{"compound": "LaMn2P2", "space_group": "I4/mmm", "method": "r2SCAN", "real part of the dielectric function at 633 nm": 9.1, "imaginary relative permittivity (2nk) at 633 nm": 14}
{"compound": "WCoP", "space_group": "P-62m", "method": "r2SCAN", "real part of the dielectric function at 633 nm": 5.5, "imaginary relative permittivity (2nk) at 633 nm": 21}
{"compound": "Ta3Nb3B4", "space_group": "Amm2", "method": "r2SCAN", "real part of the dielectric function at 633 nm": 2.8, "imaginary relative permittivity (2nk) at 633 nm": 24}
{"compound": "Sr2Pt4Zn3Ga", "space_group": "P-4m2", "method": "r2SCAN", "real part of the dielectric function at 633 nm": -9.4, "imaginary relative permittivity (2nk) at 633 nm": 18}
{"compound": "Heusler Ru2MnSi", "method": "r2SCAN", "real part of the dielectric function at 633 nm": 14, "imaginary relative permittivity (2nk) at 633 nm": 25}
{"compound": "Ba3Ir4In4", "space_group": "I-43m", "method": "r2SCAN", "real part of the dielectric function at 633 nm": -0.07, "imaginary relative permittivity (2nk) at 633 nm": 15}
{"compound": "BaGeF", "space_group": "R-3m", "method": "r2SCAN", "real part of the dielectric function at 633 nm": 12, "imaginary relative permittivity (2nk) at 633 nm": 7.6}
{"compound": "Ca2Ni2Sn", "space_group": "Immm", "method": "r2SCAN", "real part of the dielectric function at 633 nm": -4.3, "imaginary relative permittivity (2nk) at 633 nm": 13}
{"compound": "SrMg4Au", "space_group": "Pmma", "method": "r2SCAN", "real part of the dielectric function at 633 nm": -15, "imaginary relative permittivity (2nk) at 633 nm": 15}
{"compound": "Ag7Au3Al", "space_group": "P3m1", "method": "r2SCAN", "real part of the dielectric function at 633 nm": -17, "imaginary relative permittivity (2nk) at 633 nm": 7.1}
{"compound": "tetragonal WSi2", "method": "r2SCAN", "real part of the dielectric function at 633 nm": 23, "imaginary relative permittivity (2nk) at 633 nm": 7.3}
{"compound": "Mg2ZrIn4Sn", "space_group": "I4/mmm", "method": "r2SCAN", "real part of the dielectric function at 633 nm": -15, "imaginary relative permittivity (2nk) at 633 nm": 38}